| crystal | symmetry | system | theory | remark | result |
|---|---|---|---|---|---|
| sublimation Tl4(OtBu)4(s) → Tl4(OtBu)4(g) | - | molecular crystal, SG P-43n, 8 f.u./primitive cell | PBE0-D4//rev-vdW-DF2 | the same calculation in rev-vdW-DF2 missed its lab check on differences between like compounds | electronic sublimation energy (no vibrational corrections) 122.9 kJ/mol; ΔH_sub(298 K) estimated as ΔE_static − 2RT 117.9 kJ/mol; ΔE_disp (D4 part of the static sublimation energy) 146.4 kJ/mol |
| trinickel silicide | #221 | silicon-site osmium (OsSi) | optB86b-vdW on r2SCAN geometries | not checked against measurements | heat of solution of osmium (references: bulk Os and bulk Si) 3.06 eV |
| H2O adsorbate on Rh(100) | - | - | rev-vdW-DF2 | this method missed its lab check | chemisorption or physisorption energy (negative if bound) -0.52 eV |
| wurtzite AlN | P63mc | B on Al's site next to Ge on Al's site, charge 0, spin 1/2, about C1 symmetry, nucleus: Al with 4 N at 1.88 to 1.90 Å, 6.12 Å from the atom with the most spin | PBEsol on HSE06 geometries | this charge is never the stable one | ²⁷Al quadrupolar coupling constant 2.13 MHz; local spin population from Voronoi analysis 0.014 electrons |
| bixbyite indium sesquioxide | - | indium-site gold (AuIn), indium site of S6 point symmetry, uncharged defect | r²SCAN | - | separation between the gold atom and each of its 4 nearest oxygen atoms 2.05 angstrom; Au–O stretching force constant for the 4 nearest O neighbors 10.4 eV/Å²; distance from Au to each of its 5th through 6th closest O neighbors 2.61 angstrom; radial spring constant between gold and the 5th to 6th closest oxygen atoms 1.1 eV/Å² |
| antipolar orthorhombic (Pbca) ZrO2 with N on 1.56% of the anion sites and F on 1.56% of the anion sites | - | Zr32O62NF supercell, zero stress | HSE06 on r2SCAN+rVV10 geometries | not checked against measurements | calculated band-gap energy (counting any defect levels) 4.9 eV |
| reaction Ru(C6H6)(chd)* → Ru(C6H6)* + chd* on Ru(10-15) precovered with 1.2 chd per nm² | - | 1.69 nm² cell, chd: 1,3-cyclohexadiene | rev-vdW-DF2 | this method missed its lab check on clean surfaces' barriers; an adsorbate's ring lies on the surface, and has nearly left its metal; DFT didn't follow the whole path | activation barrier relative to the adsorbed reactant 0.11 eV |
| interstitial H in amorphous Ga-Zn-O with an Ga/Zn atomic ratio of 2/1 | - | averaged over sites | DD-PBE0 + transition-state theory with r2SCAN prefactors | a learned potential made the glass; not checked against measurements | base-10 logarithm of the transition-state-theory rate (per second) for metal-bound H to hydroxyl conversion over the lowest barrier, q = -1, 250 °C -2.0 |
| aqueous equilibrium [La(SO4)(H2O)8]⁺ + SO4²⁻ ⇌ [La(SO4)2(H2O)7]⁻ + H2O | - | ligand, in any protonation state: sulfate | r2SCAN-D4/SMD//B3LYP-D4 with no outer waters | the same calculation in ωB97M-V/SMD missed its lab check; the method's mean absolute error on like measurements is 10.1 log units | log₁₀ K_bind (25 °C) 8.4 |
| NH2/NH-terminated a-Si3N4 (4.3 NH2 nm⁻², 4.3 NH nm⁻²) | - | etch step (*N)3Si(OH) + H2O(g) → (*N)2Si(OH)2 + *NH (H2O breaking the Si-N back bond), at the Si atom initially bonded to one O (1.65 Å) and three N (1.74, 1.75, 1.77 Å), 1.77 Å bond cleaved, 1.16 nm² surface cell | rev-vdW-DF2//r2SCAN+rVV10 | r2SCAN+rVV10 missed its lab check on barriers; a lower path may exist; its edge-sharing tetrahedra may be unusually reactive; one patch of a glass that a learned potential made; one site of one small amorphous model; the surface is metastable, as it has a lower form | activation barrier relative to the adsorbed reactants 2.14 eV; ΔE‡ measured from the separated reactants 1.55 eV; Ea (reverse) 0.91 eV |
| hydrogen-terminated silicon (110) surface (one H per topmost atom) after replacing 7.2 hydrogen atoms per square nanometer with fluorine | - | recoil ejection of SiF from the surface, SiF recoiling as a unit along the outward normal, bound to the surface by 3 Si–Si bonds, its Si initially 1.33 Å below the uppermost atom, 1.25 nm² supercell at 0 K | r²SCAN | this method missed its lab check on differences between elements' cohesive energies | frozen-fragment dissociation energy for loss of neutral SiF 6.47 eV |
| A-type lanthanum(III) oxide | - | lanthanum-site vanadium, charge 0, spin 1, about C3v symmetry, nucleus: La with 7 O at 2.34 to 2.73 Å, 3.39 Å from the atom with the most spin, mean of 3 alike | r2SCAN on HSE06 geometries | hardly checked against measurements for such a metal; the isotropic part lacks core polarization | ¹³⁹La isotropic hyperfine coupling constant 12.3 MHz; anisotropic ¹³⁹La hyperfine coupling constant b (A∥ = a + 2b) 0.36 MHz |
| the aqueous cleavage of the Zn-Te bond of Zn(OH)(H2O)2-TeH (a cluster model of ZnTe) by OH⁻ | - | 3 further explicit waters, etchant at 1 mol/L, hydrolysis | ωB97M-V/SMD//B3LYP-D4 | this method missed its lab check; the metal has fewer neighbors than in many solids, so may react far more easily than its film; the metal may hold too few waters; ωB97M-V's barriers on metals are below measured ones | Gibbs free energy barrier at 25 °C (largest rise from the reactants or any preceding minimum) 37.1 kJ/mol; base-10 logarithm of the per-bond Eyring rate in s⁻¹ at 25 °C and an etchant concentration of 1 mol L⁻¹ 6.3 |
| the gas-phase ligand exchange Ti(N(CH3)2)2Cl2 + BH3 → TiH(N(CH3)2)2Cl + BH2Cl | - | - | collision-limit rate theory on ωB97M-V//ωB97X-D3(BJ) | not checked against measurements; no saddle was found, and the real rate may be far lower | base-10 logarithm of an upper bound on the probability of reaction per collision (100 °C, high-pressure limit) -11.6; base-10 logarithm of an upper bound on the probability of reaction per collision (200 °C, high-pressure limit) -9.0; base-10 logarithm of an upper bound on the probability of reaction per collision (300 °C, high-pressure limit) -7.3; base-10 logarithm of an upper bound on the probability of reaction per collision (400 °C, high-pressure limit) -6.1 |
| the reaction Hf(N(CH3)2)3Cp(NH)* → Hf(HN(CH3)2)(N(CH3)2)2CpN* on Hf/N-terminated HfN(100) | - | - | RPBE//rev-vdW-DF2 | this method puts whole depositions too far uphill | surface reaction energy ΔE, each adsorbate in its own cell 0.46 eV |
| the reaction HCOOH* → HCOO* + H* on Mo(110) precovered with 2.9 (CH3)3CN per nm² | - | 1.75 nm² cell | rev-vdW-DF2 | - | TS O···H distance (bond cleavage) 1.24 angstrom; ν‡ (magnitude of the imaginary frequency, fixed slab) 1297 cm⁻¹; net adsorbate charge at the transition state from Bader analysis -1.22 e; ΔE_ZPE‡ for the forward reaction -0.17 eV |